compound	symmetry	system	theory	result
Cd₄SSe₂Te	P3m1	(0001) plane strained biaxially by +0.5%	Stillinger-Weber (force field)	energy relative to the unstrained cell 0.440 meV/atom; mean in-plane stress, positive in tension 0.498 GPa
8H-ZnS	P63mc	-4.5% biaxial strain in the (0001) plane, other dimensions held	MACE-MPA-0 (machine-learned potential)	energy relative to the unstrained cell 50.15 meV/atom; mean in-plane stress, positive in tension -9.872 GPa
trigonal elemental selenium	-	(0001) plane strained biaxially by -1.6%	PBE+D3(BJ)	energy relative to the unstrained cell 1.423 meV/atom; mean in-plane stress, positive in tension -0.547 GPa
TaSiCSn	Pmm2	biaxially strained by -2.4% in the (001) plane, cell otherwise fixed	PET-OMat-S (machine-learned potential)	energy relative to the unstrained cell 17.41 meV/atom; mean in-plane stress, positive in tension -7.127 GPa
Ga4TeSe3	P3m1	+1.5% shear strain between [1-100] and [0001]	PET-OMat-S+D3(BJ) (machine-learned potential)	energy relative to the unstrained cell 0.155 meV/atom; shear stress 0.131 GPa
zirconium(I) chloride	-	free-standing 2D crystal, isotropic in-plane strain of +0.8%	DFT-LDA	energy relative to the unstrained cell 1.358 meV/atom; mean in-plane stress, positive in tension 1.079 N/m
hexagonal gallium monophosphide	-	biaxially strained by +2% in the (101̄0) plane, cell otherwise fixed	CHGNet 0.3.0 (machine-learned potential)	energy relative to the unstrained cell 9.115 meV/atom; mean in-plane stress, positive in tension 3.115 GPa
Pt₄Ni₂CuAgAl₈	Imm2	(001) plane strained biaxially by +3%	PET-OMat-S (machine-learned potential)	energy relative to the unstrained cell 10.13 meV/atom; mean in-plane stress, positive in tension 3.896 GPa
zinc-blende GaAs	F-43m	+3% biaxial strain in the (001) plane, other dimensions held	MACE-MPA-0 (machine-learned potential)	energy relative to the unstrained cell 16.52 meV/atom; mean in-plane stress, positive in tension 3.420 GPa
Al₂NP	P3m1	(0001) plane strained biaxially by -1.2%	PET-OMat-S (machine-learned potential)	energy relative to the unstrained cell 2.622 meV/atom; mean in-plane stress, positive in tension -2.265 GPa
LiBiS2	P4/mmm	+2.25% biaxial strain in the (001) plane	CHGNet 0.3.0 (machine-learned potential)	energy relative to the unstrained cell 7.700 meV/atom; mean in-plane stress, positive in tension 2.585 GPa
GeSi₁₁	Cm	biaxially strained by +3.6% in the (001) plane, cell otherwise fixed	PET-MAD-S 1.6 (machine-learned potential)	energy relative to the unstrained cell 31.40 meV/atom; mean in-plane stress, positive in tension 6.403 GPa
ZrGeO4	Cmmm	+1% uniaxial strain along [100]	DFT (PBEsol)	energy relative to the unstrained cell 1.010 meV/atom; uniaxial stress, positive in tension 3.271 GPa
ZrTiV₂O₈	C222	uniaxially strained by -0.5% along [100]	PET-OMat-S (machine-learned potential)	energy relative to the unstrained cell 0.129 meV/atom; uniaxial stress, positive in tension -0.673 GPa
zinc-blende aluminium nitride	-	(110) plane strained biaxially by +0.8%	DFT (PBE)	energy relative to the unstrained cell 1.809 meV/atom; mean in-plane stress, positive in tension 3.495 GPa
Ag₂GaAlO₄	P6̄m2	(101̄0) plane strained biaxially by -0.8%	PET-OMat-S (machine-learned potential)	energy relative to the unstrained cell 1.743 meV/atom; mean in-plane stress, positive in tension -2.950 GPa